RuSi (Pm-3m), free-standing 1.44 nm thick (110) film, 7 atomic layers, 300 K, current along [1-10] | PBEsol + non-self-consistent spin-orbit coupling on rescaled r2SCAN geometries (remark: not checked against measurements) | conductance per unit width in the ballistic limit: 7.97 G₀/nm | ballistic conductance per unit cross-sectional area: 0.429 ×10¹⁵ S/m² | ballistic G/A as a fraction of the bulk value: 0.995 | conductivity normalised by its bulk value at the same constant τ: 0.699
F-43m AlSb containing 2.7×10²⁰ cm⁻³ of Te_Sb defects (1.56% of Sb sites), periodic array of neutral dopants, at the undoped r2SCAN+rVV10 lattice, no spin-orbit coupling | r2SCAN meta-GGA (remark: not checked against measurements) | scattering potential of the dopant for conduction electrons (product of cell volume and r.m.s. matrix element, wave vector change 1.02 Å⁻¹, 0.02 eV from the band edge): 100 eV Å³
the intermediate in the aqueous cleavage of the Ti-N bond of Ti(OH)3-NHTi(OH)3 (a cluster model of the oxidised surface of a nitride of Ti) by Cl⁻, 3 further explicit waters, etchant at 1 mol/L, a path on which the metal first binds the new group; at this point: with the bond whole and a new group other than water on the metal | ωB97M-V/SMD//B3LYP-D4 | WBI of the Ti–N bond to the leaving group: 0.50 | IAO charge on the central Ti atom: 1.30 e | q_IAO(leaving N): -0.96 e | Ti-Cl Wiberg bond order (new bond): 0.54
gas-phase dissociation Ni(OH)(iPr-amd)⁺ → Ni(iPr-amd)⁺ + OH, iPr-amd: N,N'-diisopropylacetamidinato | ωB97M-V//ωB97X-D3(BJ) (remark: not checked against measurements; a ground state's spin is unsure) | ΔE_diss(0 K): 2.86 eV